First-principles data

ordered Hf0.5Zr0.5O2 (Pc), La–F defect pair (La_Hf–F_O), polar orthorhombic phase, Hf and Zr in alternate (001) planes, charge +1, spin 1/2, on the O site with 1 Hf and 2 Zr at a mean 2.11 Å, about C1 symmetry, nucleus: Zr with 7 O at 2.02 to 2.29 Å, 4.02 Å from the atom with the most spin; DD-PBE0 on HSE06 geometries (remark: a lower, rearranged state exists); ⁹¹Zr quadrupole coupling constant C_Q: 24.1 MHz; site spin magnetisation (Voronoi-cell integration): 0.008 electrons